Simulation summary

At the r2SCAN+rVV10 level, one CO2 molecule in organosilicate glass (SiCOH) with CH2 as a quarter of its bridges (modelled as Si32C16O48H32) (at one cell's lowest site, centred 2.76 Å from the nearest atom of the undisturbed glass, closest contact O to H 2.62 Å, at rest) (remark: the glass is a bond-switching model) shows a total Bader charge of the molecule of -0.02 e, a maximum bond length in the molecule of 1.169 angstrom, a largest atomic displacement u_max (glass atoms only) of 0.14 angstrom and a strain energy of the glass network of 0.03 eV. According to optB88-vdW//r2SCAN+rVV10, the reaction HfCp(NMe2)3 → Hf(C5H5)(NMe2)2* + NMe2* (HfCp(NMe2)3 = (cyclopentadienyl)tris(dimethylamido)hafnium) at a full inhibitor layer of 3-hexyne (bound by hexyne → C6H9* + ½ H2; 2.7 per nm²) on clean Cu(111) surface (1.48 nm² periodic slab model) (remark: not checked against measurements; from a constrained structure, not a true saddle) has an ETS − E(separated reactants) of 1.80 eV, a reaction barrier from the adsorbed state of 2.88 eV and an inhibitor-induced shift in transition-state energy (inhibited minus uninhibited surface, each at its best site) of 2.20 eV. At the rev-vdW-DF2 level, the loss of SiH from cyclo[C(CH₂CH₃)(SiH)CHCHCHCH](a) to give EtCp(a) + SiH(a) on CoSi₂ (Si-terminated (111) surface) (remark: the barrier may be too low, as DFT didn't follow the whole path) shows a stretched C-Si bond length in the TS geometry (bond breaking) of 2.57 angstrom, a TS imaginary mode frequency with a frozen slab (absolute value) of 105 cm⁻¹, a net Bader charge on the adsorbate in the activated complex of -0.26 e and a ZPE difference between transition state and initial state of -0.03 eV. At the r2SCAN ΔSCF on r2SCAN+rVV10 geometries level, a surface O atom (bonded to 3 Mo, and to Hf of the adsorbate; 0.2 Å above the adsorbate-free surface's top heavy atom; one of 2 alike) beside reacted HfCl4 (split into Cl3Hf (on Mo and O) and Cl (on Mo)) on Mo(110), with half a layer of O in threefold hollows (2×1) (coverage 0.89 per nm²) (remark: its lab check passed, but had no case like this; other products may be lower) shows an O 1s binding energy (referenced to the Fermi level, calibrated to one measured line) of 530.92 eV. According to rev-vdW-DF2, the reaction Cu(hfac)(vtms)(g) + 7/3 [AlH(CH3)2]3(g) → CuAl2(s) + Al(hfac)(CH3)2(g) + 4 Al(CH3)3(g) + vtms(g) + 7/2 H2(g) (hfac: hexafluoroacetylacetonate, vtms: vinyltrimethylsilane, SiC5H12) (remark: this method missed its lab check, putting depositions too far uphill) has a ΔE_elec of reaction of 0.46 eV, a free energy change of the reaction at 200 °C, 1 bar of each gas of -4.03 eV, a free energy change of the reaction at 300 °C, 1 bar of each gas of -4.88 eV and a free energy change of the reaction at 400 °C, 1 bar of each gas of -5.73 eV. At the B2GP-PLYP-D3(BJ)//ωB97X-D3(BJ) level, the dissociative attachment process e + ZnCl(NiPr₂) → Cl⁻ + Zn(NiPr₂) in the gas phase (remark: not checked against measurements) shows a thermodynamic threshold (T = 0 K) of 1.11 eV. According to harmonic transition-state theory on rev-vdW-DF2, the elementary step CHC* + O* → C2* + OH* on W(110) (remark: this method missed its lab check on barriers) has a common logarithm of the rate constant of the forward reaction in s⁻¹ per site, at 200 °C and unit coverages of -5.1, a common logarithm of the rate constant of the forward reaction in s⁻¹ per site, at 300 °C and unit coverages of -1.9, a common logarithm of the rate constant of the forward reaction in s⁻¹ per site, at 400 °C and unit coverages of 0.4 and a log10 of the reverse rate coefficient in s⁻¹ per surface site at 300 °C, for unit coverages of the reacting species of 8.0. According to transition-state theory on rev-vdW-DF2//r2SCAN+rVV10, the reaction [C4H9S]* + MoO2Cl2 → Cl* + [C4H9S]MoO2Cl at a full inhibitor layer of butanethiol (bound by BuSH → C4H9S* + H*; 5.1 per nm²) on clean TiSi₂(001) with the C54 structure (surface cell area 1.57 nm², p = 10 Pa) (remark: not checked against measurements; from a constrained structure, not a true saddle; the slab has a lower form; the true top may be higher; with estimated vibrations) has a log10 of the net turnover frequency in s⁻¹ at 250 °C, neglecting competing reactions of -8.3, a log10 of the net turnover frequency in s⁻¹ at 400 °C, neglecting competing reactions of -7.0 and a log10 of the net turnover frequency in s⁻¹ at 550 °C, neglecting competing reactions of -6.1.